Computed values

With r2SCAN with a full core hole, we obtain for an O atom (neighbours Zn at 1.89 Å (which has 4 O), In at 2.04 Å (4 O), In at 2.20 Å (6 O)) in amorphous In-Ga-Zn oxide (In:Ga:Zn = 2:3:1) (defect-free, quenched sample 3, 1 eV broadening, energy scale calibrated to ZnO's measured peak) (remark: such values missed their lab check; a learned potential made the glass) an O K-edge onset energy (σ = 0.25 Mb) of 530.45 eV, an O K-edge XAS centroid (528–548 eV) of 538.47 eV, a position of the 1st of 3 absorption peaks at the O K edge of 532.4 eV, an E$_{peak}$ (O K-edge XAS, 2nd of 3 peaks) of 537.7 eV and an O K-edge absorption peak energy (3rd of 3 peaks) of 542.1 eV.